Calculated properties

## hexagonal Zr$_{3}$Co$_{2}$Cu$_{3}$ [P$\bar{6}$2m], -0.75% uniaxial deformation along [0001]
r2SCAN results
average Poisson strain: 0.295 %

## rhombohedral graphite (C) [R-3m], +1.2% uniaxial strain along [1-100]
rev-vdW-DF2 results
average Poisson strain: -0.061 %

## rhombohedral MgCdZn$_{2}$O$_{4}$ [R3m], +1% uniaxial deformation along [0001]
r2SCAN results
average Poisson strain: -0.310 %

## PdPt2NiGe2 [P3m1], -1.5% uniaxial strain along [1-100]
r2SCAN results
average Poisson strain: 0.633 %